When a surface Ni atom (bonded to 4 Si, and to Si of the adsorbate; level with the adsorbate-free surface's top heavy atom) beside reacted Si2H6 (split into H4Si2 (on Ni) and 2 × H (on Si)) on bare NiSi(010), in the setting Pnma, whose b is the shortest axis (coverage 0.89 per nm²) is calculated with r²SCAN ΔSCF on r²SCAN+rVV10 geometries (remark: its lab check passed, but had no case like this; the thin slab distorts; the surface is metastable, as it has a lower form; other products may be lower), the ΔBE(Ni 2p3/2) vs. the substrate peak is -0.39 eV, the initial-state contribution to the Ni 2p3/2 core-level shift relative to the substrate peak is -0.30 eV and the final-state relaxation term in BE(Ni 2p3/2) − BE(substrate Ni 2p3/2) is -0.09 eV.